DFT results

## TiRuAgAl in I-4m2, neutral Ru-on-Ag antisite, 36-atom cell
r2SCAN+SOC results
density of states within about 0.4 eV of the Fermi energy: 0.507 states/eV per atom

## Ir3Ru3V2 in Pm, #6, Va_Ir^{0} center (site 2 of 3), calculated in a cell of 32 atoms
DFT-r2SCAN results
density of states within about 0.4 eV of the Fermi energy: 0.923 states/eV per atom

## Ti3Ta2NbRu6 in P4mm
TM results
density of states within about 0.4 eV of the Fermi energy: 1.022 states/eV per atom

## Ag4SrGe2 in P2/m, #10
DFT-r2SCAN results
density of states within about 0.4 eV of the Fermi energy: 0.314 states/eV per atom

## Sc3NbPd12 in P4/mmm
DFT-r2SCAN results
density of states within about 0.4 eV of the Fermi energy: 0.387 states/eV per atom

## Sn5Si3Ge2 in Cm, #8
mBEEF results
density of states within about 0.4 eV of the Fermi energy: 0.052 states/eV per atom

## δ-Al3FeSi2 in Pbcn, #60, Mo_Fe center, 1 of 4 replaced
r2SCAN+rVV10 results
density of states within about 0.4 eV of the Fermi energy: 0.294 states/eV per atom

## Cu10ZrSr in Pmmm, #47
DFT-r2SCAN results
density of states within about 0.4 eV of the Fermi energy: 0.521 states/eV per atom

## RuMo2Ti2 in I4/mmm, #139, Zr_Ti center, 1 of 10 replaced
r2SCAN+D3(BJ)-ATM results
density of states within about 0.4 eV of the Fermi energy: 0.515 states/eV per atom

## Mo3Ta in P4/nmm, #129, Zr_Ta center, 1 of 8 replaced
DFT-PBEsol results
density of states within about 0.4 eV of the Fermi energy: 0.483 states/eV per atom

## Al6CuNi3 in P3m1, #156, Ga_Al center (site 1 of 6), Ga doping level: 4.17%
DFT-HSE06 results
density of states within about 0.4 eV of the Fermi energy: 0.178 states/eV per atom

## EuB3O6 in C2/c, neutral O vacancy (site 2 of 3), 40-atom cell
DFT-PBEsol results
density of states within about 0.4 eV of the Fermi energy: 0.879 states/eV per atom
spin polarisation of the electronic states near the Fermi level: 100 %
net spin magnetisation per cell: 26 Bohr magnetons
largest local spin magnetic moment μ_spin: 6.419 Bohr magnetons

## Mo5VNb2 in I4/mmm, #139, Ta_Nb center, Ta doping level: 25%
WC results
density of states within about 0.4 eV of the Fermi energy: 0.643 states/eV per atom

## Nb2WCrC2 in P4mm
DFT (LDA) results
density of states within about 0.4 eV of the Fermi energy: 0.526 states/eV per atom

## Co7Ti4Ge6 in Im-3m, #229
DFT (LDA) results
density of states within about 0.4 eV of the Fermi energy: 0.788 states/eV per atom

## Zn7V in Fm-3m, #225, Cr_V center, 1 of 4 replaced
DFT-HSE06 results
remark: doubtful: the run may have ended in a false, metastable or unconverged electronic or spin state
density of states within about 0.4 eV of the Fermi energy: 0.263 states/eV per atom
spin polarisation of the electronic states near the Fermi level: -7.23 %
net spin magnetisation per cell: 3.559 Bohr magnetons

## NbMg5O6 in C2/m, #12
WC results
density of states within about 0.4 eV of the Fermi energy: 0.569 states/eV per atom

## ZrHfO in P3m1, #156, Zr_Hf^{0} center, calculated in a cell of 27 atoms
DFT-PBEsol results
density of states within about 0.4 eV of the Fermi energy: 0.328 states/eV per atom

## PdNb2S4 in P-1, #2
DFT (LDA) results
density of states within about 0.4 eV of the Fermi energy: 0.534 states/eV per atom

## Zn2Ni3Zr in P-3m1, #164
DFT-HSE06 results
density of states within about 0.4 eV of the Fermi energy: 0.482 states/eV per atom

## NiPdPtFe9 in Amm2, #38, H_i^{0} center, calculated in a cell of 24 atoms
DFT-PBEsol results
density of states within about 0.4 eV of the Fermi energy: 1.200 states/eV per atom
spin polarisation of the electronic states near the Fermi level: -26.08 %
net spin magnetisation per cell: 48.29 Bohr magnetons
largest local spin magnetic moment μ_spin: 2.656 Bohr magnetons

## Nb3Sb in Pm-3n, #223
DFT-PBEsol results
remark: doubtful: the average over energy may be far from the value at the Fermi level itself, and can even change the other way
density of states within about 0.4 eV of the Fermi energy: 0.717 states/eV per atom

## NiCo5Mn6 in Immm, #71
DFT-HSE06 results
remark: doubtful: the cells may be in different spin or electronic states, so their differences needn't come from the stated change
density of states within about 0.4 eV of the Fermi energy: 0.661 states/eV per atom
spin polarisation of the electronic states near the Fermi level: -64.95 %

## Au2Sr3 in R-3, #148
DFT-r2SCAN results
density of states within about 0.4 eV of the Fermi energy: 0.664 states/eV per atom

## Ce2Si7 in Cmmm, #65, Ga_Si center (4-fold site), 1 of 28 replaced
DFT-HSE06 results
density of states within about 0.4 eV of the Fermi energy: 0.553 states/eV per atom

## CuAg2Mg4 in R-3m, #166, v_Mg^{0} center (13-fold site), calculated in a cell of 28 atoms
DFT-HSE06 results
density of states within about 0.4 eV of the Fermi energy: 0.293 states/eV per atom

## Ag5Sc4Mg in P4/mmm, #123, Hf_Sc center (site 2 of 2), 1 of 16 replaced
DFT-r2SCAN results
density of states within about 0.4 eV of the Fermi energy: 0.760 states/eV per atom

## PdCu6 in R-3m, neutral Pd vacancy, 28-atom cell
DFT-r2SCAN results
density of states within about 0.4 eV of the Fermi energy: 0.294 states/eV per atom

## VCrRu10 in P1
optB88-vdW results
density of states within about 0.4 eV of the Fermi energy: 0.951 states/eV per atom

## PdF5 in C2/c, #15
vdW-DF3-opt1 results
density of states within about 0.4 eV of the Fermi energy: 0.884 states/eV per atom

## CuRhZrSi2 in I-4m2, #119, Ag_Cu center, 1 of 5 replaced
DFT-r2SCAN results
density of states within about 0.4 eV of the Fermi energy: 0.456 states/eV per atom

## CuIr5Mg2B2 in P4/mbm, #127, Zn_Ir center (4-fold site), 1 of 20 replaced
DFT-HSE06 results
remark: doubtful
density of states within about 0.4 eV of the Fermi energy: 0.245 states/eV per atom